DFT results

| Crystal | Space group | System | Functional | Ionization potential [eV] |
|---|---|---|---|---|
| InAl3N4 | Cm | (001) surface, ending in In over N, from the bulk band edges | hybrid DFT (HSE06) | 4.81 |
| Bi3(TeO6)(BO3) | P6_3, no. 173 | (11-20) surface, Bi termination above Bi and 2 O, from the bulk band edges | hybrid DFT (HSE06) | 6.78 |